With r2SCAN, we obtain for In6Ga2PAs7 (Pm) a lattice parameter a of 5.956 angstrom, a b-axis lattice constant of 4.223 angstrom and a lattice parameter c of 16.94 angstrom. Calculations on N substituting for O (next to 3 Al) in ZnSnAl4O8 (C2/m) (12.5% N) with PBEsol yield a lattice parameter a of 10.14 angstrom, a b-axis lattice constant of 5.927 angstrom, a lattice parameter c of 5.824 angstrom, a doped-site bond distance d_avg, averaged over the 3 nearest neighbours of 1.917 angstrom and a volume change per atom of -2.244 %. Calculations on CuAl5 (Cmmm) with PBEsol yield a lattice parameter a of 3.920 angstrom, a b-axis lattice constant of 11.66 angstrom and a lattice parameter c of 3.997 angstrom. Calculations on a sulfur dopant on a bromine site (S_Br) in ordered KCl0.75Br0.25 (R-3m) (1 of 4 replaced) with PBEsol yield a lattice parameter a of 4.438 angstrom, a lattice parameter c of 44.18 angstrom, a doped-site bond distance d_avg, averaged over the 6 nearest neighbours of 3.217 angstrom and a volume change per atom of -0.482 %.